First-principles data

| crystal | system | theory | Δz(SiF, t = 8.97 fs) [Å] | Δz(SiF, t = 18.76 fs) [Å] | Δz(SiF, t = 30.52 fs) [Å] | Δz(SiF, t = 45.05 fs) [Å] | Δz(SiF, t = 60.56 fs) [Å] | Δz(SiF, t = 79.95 fs) [Å] |
|---|---|---|---|---|---|---|---|---|
| chlorine-terminated silicon (100)-(2×1) with singly capped dimer atoms and 6.8 × 10¹⁴ cm⁻² of fluorine in place of chlorine | recoil ejection of SiF from the surface, 1.18 nm² cell, 0 K, one simulation of a 8.553 eV kick along the outward normal to the whole SiF unit, which is anchored by 3 Si-Si bonds and whose Si sits 1.51 Å below the top atom | r2SCAN molecular dynamics | 0.52 | 1.03 | 1.52 | 2.03 | 2.51 | 3.05 |